DFT results

At the r2SCAN meta-GGA level, S_Sc substitution at the Σ5 (310)[001] STGB in Cu3Au-type Al3Sc (with 1.89 solute atoms per square nanometre) shows a minimum S-Al distance of 2.34 Å, a minimum S-Sc distance of 2.49 Å and an additional expansion perpendicular to the boundary plane vs. the clean boundary of 0.26 Å.